At the r²SCAN level, the Sn atom at the [1-100]-axis symmetric tilt grain boundary on the (11-23) plane of hcp Ru (solute coverage of one atom per 0.83 nm²) (remark: this method missed its lab check) shows a ΔE_seg for the most stable segregation site, bulk Ru substitutional reference (negative = attractive) of -1.34 eV. At the RPBE level, Mn at the coincidence-site interface formed by Ru(0001) and wurtzite-type AlN(000-1) with N termination (area per solute 0.76 nm², supercell with 4:3 surface cells, rotation angle 30°, in-plane strains in AlN of 0.5% and 0.5%) (remark: not checked against measurements; an idealized interface, with no sites tried inside the AlN) shows a ΔE_seg for the most stable segregation site, bulk Ru substitutional reference (negative = attractive) of -0.48 eV. At the r²SCAN level, Mg at the coincidence interface of Ru(0001) with O-terminated α-quartz SiO2(0001) (substituting on the most compressed Ru site, one solute atom per 0.82 nm², matched at 13:4 surface cells, rotated by 13.9°, SiO2 strained by -0.9% and -0.9%) (remark: not checked against measurements; an idealized interface, with no sites tried inside the SiO2; a lower, rearranged form isn't counted; the solute relaxes over 1 Å off that site) shows a solute segregation energy, referenced to a substitutional site in bulk Ru (negative values favour segregation) of -2.03 eV. At the r²SCAN level, Mn dopant at the coincident-lattice interphase boundary between Ru(0001) and body-centred cubic Ta(110) (one solute per 0.76 nm² of interface, lattice-matched at 6:5 surface cells with a 19.5° twist, mismatch strain of 0.2% and -1.8% taken up by Ta) (remark: not checked against measurements; an idealized interface, with no sites tried inside the Ta) shows a ΔE_seg for the most stable segregation site, bulk Ru substitutional reference (negative = attractive) of -0.16 eV. According to r²SCAN, Cl segregated to the coincidence interface between Ru(0001) and N-terminated TaN(0001) in the WC structure (solute occupying an Ru site 1.0 Å from the interface plane, one per 1.01 nm², surface cells matched 16:13, rotated by 13.9°, TaN strained 2.2% and 2.2%) (remark: not checked against measurements; an idealized interface, with no sites tried inside the TaN) has a solute segregation energy, referenced to a substitutional site in bulk Ru (negative values favour segregation) of -0.74 eV. According to r2SCAN+rVV10, Al solute at the Ru(0001)∥BLG coincidence-lattice interface (substituting for Ru 3.3 Å from the interface plane, one solute atom per 0.82 nm², matched at 13:16 surface cells, rotated by 13.9°, graphene strained by -1% and -1%) (remark: not checked against measurements; an idealized interface, with no sites tried inside the graphene) has a solute segregation energy, referenced to a substitutional site in bulk Ru (negative values favour segregation) of -0.07 eV.